DFT results

Crystal; Symmetry; Theory; Result
cesium strontium europium antimonide Cs₂SrEuSb₂; P4̄m2, No. 115; r2SCAN+rVV10; formation energy -1.0 eV per atom
ZnGaAsS; R3m, No. 160; r2SCAN meta-GGA; "in-plane electron effective mass m*ab 0.14 m_0; me*[001] 0.14 m_0"
Ba-Pd-Ga compound Ba₂Pd₃Ga₅; Ibam, No. 72; r2SCAN meta-GGA; "hyperbolic bandwidth 0.00 eV; absorptive part ε2 of the interband dielectric function averaged from 800 to 2500 nm 48"
Rb₂PaI₄Cl₂; C2/m, No. 12; HSE06 hybrid DFT; calculated energy gap 3.2 eV